{"compound": "LaPd8In2", "space_group": "P-1", "system": "(010) surface, 12.3 Å film", "method": "PET-OMat-S (machine-learned potential)", "surface energy [J/m²]": 1.10}
{"compound": "tetragonal lutetium molybdenum oxide Lu2MoO6", "space_group": "#121", "system": "(101) face, 7.7 Å thick film", "method": "hybrid DFT (HSE06)", "surface energy [J/m²]": 0.65}